First-principles data

ordered PbS₀.₅Se₀.₅ (P4/mmm), (110) slab, 6.0 Å film | DFT (PBE) (remark: doubtful: it includes the strain energy of another functional's geometry) | surface energy 0.19 J/m^2
ScGa₂PO₇ (Cm) | DFT-LDA (remark: doubtful: the cell and its end members may not have kept one structure) | E_mix (ref. Ga₃PO₇ and Sc₃PO₇, both R3m) -0.934 meV/atom
Zr₂AlC MAX phase (P6₃/mmc), Cl atom occupying a C lattice site (Cl_C), 1 in 8 | DFT (PBEsol) | unit-cell edge length a 3.315 Å | c 14.45 Å | mean dopant–neighbour distance over the 6 closest atoms 2.435 Å | volumetric strain based on volume per atom 0.959 %
ScBiSb2Te6, sheet | DFT (PBE) | theoretical band-gap energy 0.89 eV